Computed values

Si dangling bond (back-bonded to two Ge and one O) near the HfO2/SiO2/Si0.75Ge0.25(001) interface with Si0.75Ge0.25 strained to Si, 0.4 Å into the Si0.75Ge0.25 from interface 4, the lower (001) face of Si0.75Ge0.25 against SiO2, total charge -1, reaction: Si-H + H in a bond of the channel → bare Si + H2; HISS (remark: one path at one site in one model; the bonds that change differ from those named; the products have a lower arrangement; the same calculation in HSE06 missed its lab check); backward barrier 0.78 eV; total-energy change from initial to final state 1.01 eV
α-cristobalite SiO2(101) surface with 4.9 single silanols/nm², etch step (*O)2SnF2 + HF(g) + H2O(g) → (*O)SnF3···*OH + H2O(g) (HF adding across the Sn-O back bond, with H2O as the proton's relay; once the site has reacted with 1 HF; Sn in place of the reacting Si atom; the site also has a dative bond to *OH), cell area 1.63 nm²; HSE06-D3(BJ)//r2SCAN+rVV10 (remark: r2SCAN+rVV10 missed its lab check on barriers; a barrierless path may exist; a higher saddle may lie on the way; the product is barely a minimum; the saddle covers only a later part of the step; the saddle covers only part of the step); reverse activation barrier with respect to the adsorbed final state 0.03 eV
Si(111) with one H bonded to every outermost Si atom, etch step (*Si)GeBr3 + Br(g) → *Si• + GeBr4(g) (Br• breaking the last Ge-Si back bond, from the Ge side), 1.15 nm² supercell; HSE06-D3(BJ)//r2SCAN+rVV10 (remark: this method missed its lab check on barriers; a barrierless path may exist; semilocal DFT tends to lower or remove radicals' barriers; the saddle covers only a later part of the step; the saddle covers only part of the step); reverse barrier height referenced to the adsorbed products 0.83 eV
clean GaAs(001)-c(4×4)β, reaction AsH3(g) → AsH2* + H* (dissociative adsorption) at the two atoms of one dimer (bare As and bare As), the dimer is the middle one of its block, 1.28 nm² cell; RPBE//r2SCAN+rVV10 (remark: r2SCAN+rVV10 missed its lab check on barriers; other bonds change too); reverse activation barrier E_a(rev) 0.41 eV